DFT results

Task: estimate the GGA-PBEsol result for In₂SnS (space group Pmn2₁, no. 31).
Answer: ΔEf -0.2 eV/atom

Q: What does vdW-DF3-opt1 give for Sn₃Te₄ (space group R-3m, no. 166) (remark: doubtful: it includes the strain energy of another functional's geometry)?
A: The ΔEf is -0.2 eV/atom.

Q: What does MACE-MPA-0 (machine-learned potential) give for Y3CuSnSe7 (space group P63)?
A: The ΔEf is -1.3 eV/atom.

Task: estimate the GGA-PBEsol result for ordered Hg₀.₅Mg₀.₅S₀.₂₅Se₀.₇₅ (space group P3m1, no. 156).
Answer: ΔEf -0.7 eV/atom